DFT results

SiH4 adsorbed on Si(100)-(2×1), with one F on each dimer atom (coverage 0.85 per nm², intact) was studied in RPA+rSE@PBEsol//r2SCAN+rVV10 (remark: not checked against measurements), where its adsorbate binding energy Eb (more negative = stronger binding) equals -0.25 eV.
XeF2 on 1 ML OH-capped 4H-SiC(0001) (one OH atop each top Si) (molecularly adsorbed at 1.02 per nm²) was studied in rev-vdW-DF2//r2SCAN+rVV10 (remark: not checked against measurements; an idealized termination), where its adsorbate binding energy Eb (more negative = stronger binding) equals -0.26 eV.
Within r2SCAN+rVV10//rev-vdW-DF2, cyclo[CH2CH2CH2CH2CH2] adsorbed on Ru(10-15) (remark: the same calculation in rev-vdW-DF2 missed its lab check) is found to have an adsorption energy ΔE_ads (exothermic negative) of -1.04 eV and a formation energy w.r.t. CH4(g) + H2(g) of 2.88 eV.
Within HSE06-D3//r2SCAN+rVV10, Cl2 adsorbate on the clean (110) face of rutile-structured TiO2 (molecularly adsorbed at 0.87 per nm²) (remark: not checked against measurements; depends on the slab's thickness) is found to have an adsorbate binding energy Eb (more negative = stronger binding) of -0.61 eV.
Within RPBE//rev-vdW-DF2, the C2H2 adsorbate on the N/Ti-terminated TiN(100) facet (remark: the same calculation in rev-vdW-DF2 missed its lab check) is found to have an adsorption energy ΔE_ads (exothermic negative) of 0.01 eV and a formation energy w.r.t. CH4(g) + H2(g) of 4.55 eV.
S* on a-HfO2, OH density 6.7 nm⁻² (surface coverage 0.84 /nm²) was studied in rev-vdW-DF2//r2SCAN+rVV10 (remark: not checked against measurements; one small patch, and a learned potential made the glass; a bond of the surface opens), where its adsorbate binding energy Eb (more negative = stronger binding) equals -2.26 eV.
Within ωB97M-V//r2SCAN+rVV10, atomic Cl adsorbed on fluorinated hexagonal La2O3(0001), with 15.0 F per nm² (coverage 0.83 per nm²) (remark: not checked against measurements; one of several forms of this termination; the surface is metastable, as it has a lower form) is found to have an adsorbate binding energy Eb (more negative = stronger binding) of -1.23 eV and an adsorption energy referenced to half a gas-phase Cl2 molecule of 0.02 eV.
SiCl3N(C(CH3)(NCH3))(CH3) adsorbed on Ru/Si-terminated CsCl-type RuSi(110) was studied in r2SCAN+rVV10//rev-vdW-DF2 (remark: the same calculation in rev-vdW-DF2 missed its lab check; an adsorbed state has a lower form, perhaps behind a barrier; a lower, chelated state may have been missed), where its adsorption energy ΔE_ads (exothermic negative) equals -0.81 eV and its E_f vs. CH4(g), NH3(g), SiH4(g), HCl(g) and H2(g) equals 1.12 eV.
BCl3 adsorbed on bare β-Ga2O3(010) (coverage 0.73 per nm², intact) was studied in RPBE-D3//r2SCAN+rVV10 (remark: not checked against measurements; the surface is metastable, as it has a lower form; at best metastable, as a reacted form is lower in r2SCAN+rVV10), where its adsorbate binding energy Eb (more negative = stronger binding) equals -1.67 eV.
Within rev-vdW-DF2, Br adatom on clean Rh(111) (surface coverage 1.01 /nm²) (remark: the same calculation in r2SCAN+rVV10 missed its lab check) is found to have an adsorbate binding energy Eb (more negative = stronger binding) of -3.43 eV and an adsorption energy referenced to half a gas-phase Br2 molecule of -2.19 eV.
HBr adsorbed on the Si-terminated C54-TiSi2(111) surface precovered with 18.4 Si atoms/nm² (cell cross-section 1.36 nm^2) was studied in rev-vdW-DF2 (remark: this method missed its lab check on clean surfaces; the surface itself rearranges; the layer rearranges into a lower form than its reference; an adsorbed state may be short-lived; the layer is metastable), where its adsorption energy ΔE_ads (exothermic negative) equals -0.89 eV and its ΔΔE_ads vs. clean surface (positive = weaker binding) equals -0.63 eV.
N,N'-dimethylacetamidine adsorbed on hydroxylated α-Al2O3(0001), with 15.3 bridging OH per nm² (molecularly adsorbed at 0.73 per nm²) was studied in rev-vdW-DF2//r2SCAN+rVV10 (remark: not checked against measurements), where its adsorbate binding energy Eb (more negative = stronger binding) equals -0.86 eV.